DFT results

zinc adatom on iridium (111) by r2SCAN+rVV10 -> d_min(adatom–Ir) at the lowest-energy adsorption site 2.52 Å, height above the topmost atom of the clean surface at the most stable adsorption site 1.94 Å, Bader charge at the preferred adsorption site 0.46 e, magnitude of the adatom's Hirshfeld magnetic moment (spin only) at the lowest-energy site 0.00 Bohr magnetons, ΔE(hcp − fcc) -0.033 eV